isolated tin in 2-nm-thick HfO2 atop 1.3-nm-thick SiO2 was studied in PBEsol, where its equivalent oxide thickness equals 1.75 nm.